Simulation summary

According to r²SCAN+rVV10, the WC-type MoP (10-10)/cubic BAs (110) interface has a shortest film–substrate distance of 1.92 Å and an interfacial dipole of 0.34 eV.
According to r²SCAN+rVV10, the orthorhombic AuSn4 (001)/trigonal La2O3 (0001) interface has a shortest film–substrate distance of 2.12 Å and an interfacial dipole of 0.80 eV.
At the r²SCAN+rVV10 level, the tetragonal Sn (110)/cubic HfO2 (111) interface shows a shortest film–substrate distance of 2.08 Å and an interfacial dipole of 0.30 eV.
According to r²SCAN+rVV10, the hexagonal NbN (10-10)/rhombohedral RbNdSe2 (10-14) interface has a shortest film–substrate distance of 2.95 Å and an interfacial dipole of 0.95 eV.
At the r²SCAN+rVV10 level, the hexagonal Ta5N6 (0001)/monoclinic La2Si2O7 (001) interface shows a shortest film–substrate distance of 2.05 Å.
At the r²SCAN+rVV10 level, the chalcopyrite MgGeP2 (101)/tetragonal CuGaSe2 (101) interface, coincidence cell 2 shows a shortest cross-interface distance d_min of 2.16 Å.
According to r²SCAN+rVV10, the tetragonal CoPt (001)/orthorhombic SrCO3 (100) interface has a shortest film–substrate distance of 2.08 Å and an interfacial dipole of 1.38 eV.
According to r²SCAN+rVV10, the cubic TiC (100)/rhombohedral KYS2 (10-11) interface has a shortest film–substrate distance of 2.80 Å and an interfacial dipole of 1.41 eV.
According to r²SCAN+rVV10, the rock-salt InTe (100)/orthorhombic CuSbS2 (001) interface has a shortest film–substrate distance of 2.65 Å and an interfacial dipole of -0.39 eV.
At the r²SCAN+rVV10 level, Pnma NiSi(001) on R-3 ZnPtF6(01-12) shows a shortest film–substrate distance of 1.59 Å and an interfacial dipole of -2.38 eV.
According to r²SCAN+rVV10, the cubic YB6 (111)/tetragonal TaAs (001) interface has a shortest film–substrate distance of 2.18 Å and a ΔΦ (YB6 relative to TaAs) of -0.12 eV.
At the r²SCAN+rVV10 level, the C49 ZrSi2 (001)/SiC (110) [F-43m] interface shows a shortest film–substrate distance of 1.89 Å and an interfacial dipole of -0.56 eV.
According to r²SCAN+rVV10, the orthorhombic BaPd (010)/trigonal CaMg2Bi2 (10-11) interface has a shortest film–substrate distance of 2.70 Å and an interfacial dipole of -1.09 eV.
According to r²SCAN+rVV10, Fm-3m DyH2(111) on Fd-3m Si(110) has a shortest film–substrate distance of 2.72 Å and an interfacial dipole of -2.24 eV.
At the r²SCAN+rVV10 level, the perovskite Ti3AlC (100)/cubic InAs (110) interface shows a shortest film–substrate distance of 2.43 Å and an interfacial dipole of -0.20 eV.
According to r²SCAN+rVV10, the AlB2-type YSi2 (11-20)/orthorhombic YF3 (101) interface has a shortest film–substrate distance of 2.26 Å and an interfacial dipole of 0.55 eV.